DFT results

SevenNet-0 (machine-learned potential) gives Ga5AlSb6 in #8 a formation enthalpy of -0.15 eV atom⁻¹.

DFT (PBE) predicts that SrCoSeO2 in #123 has an atomic volume of 15.9 Å³ per atom.

DFT (PBE) gives Sr2TiNbO6 in P4/mmm (-1.5% biaxial strain in the (001) plane) an atomic volume of 12.6 Å³ per atom.

DFT (PBE) gives Al2CoCu in #123 a density of states within about 0.2 eV of the Fermi energy of 0.378 states/eV per atom, a Fermi-surface average of v_F of 5.559 10⁵ m/s, a spin polarization around the Fermi energy of 3.15 % and a largest atomic spin magnetic moment of 0.481 Bohr magnetons.

r2SCAN meta-GGA gives TiWC in #156 (-2% (10-10) biaxial strain) an atomic volume of 12.2 Å³ per atom.

DFT (PBE) gives Ga4SbAs3 in P-43m (remark: doubtful) a polycrystalline shear modulus in the Voigt-Reuss-Hill approximation of 24.13 GPa, an E_Hill of 63.46 GPa, a c11 of 84.30 GPa, a c12 of 43.51 GPa, a c44 of 27.01 GPa and a Poisson's ratio (Hill) of 0.315.

MACE-MPA-0 (machine-learned potential) gives InAlN2 in #156 (uniaxially strained by +1.5% along [0001], zero transverse strain) an energy relative to the unstrained structure of 3.080 meV atom⁻¹ and a uniaxial stress σ (positive in tension) of 4.945 GPa.

MS2 predicts that TiSiN2O in #9 (at 8 GPa) has an atomic volume of 12.5 Å³ per atom.

DFT (PBEsol) gives CdS in #186 an electron effective mass m* of 0.11 mₑ. Measurements on CdS (phase not stated) find an electron mass of 0.2 m_e (isotropic).

DFT (PBE) predicts that spinel CdIn2O4 in Fd-3m (+2.4% biaxial strain in the (001) plane, other dimensions held) (remark: doubtful) has a directionally averaged hole effective mass (harmonic mean) of 1.857 mₑ.

HSE06 hybrid DFT predicts that Cd2SSe in #160 has a computed bandgap of 1.71 eV.

DFT (PBEsol) gives Ca4BiAs in #107 an atomic volume of 29.4 Å³ per atom.